Simulation summary

Formula; Space group; Case; Theory; Density of states N(E) averaged over approximately EF ± 0.2 eV [states/eV per atom]
In3Te4; R-3m; +4.5% shear strain between [11-20] and [0001]; BEEF-vdW; 0.212